DFT results

Q: What does DD-r2SCAN give for Ti on Si's site next to interstitial O in 4H-SiC in P63mc (in its lowest form at each charge) (remark: not checked against measurements)?
A: The min eig(Pij), elastic dipole tensor, q = -2, EF − E_VBM = 0 (positive for expansion) is 19.0 eV, the middle eigenvalue of the elastic dipole tensor, charge state -2, EF at the valence band maximum (positive for lattice expansion) is 20.2 eV and the P1 in the -2 charge state for EF = Ev (elastic dipole principal values ordered P1 ≥ P2 ≥ P3, positive for dilatation of the crystal) is 26.6 eV.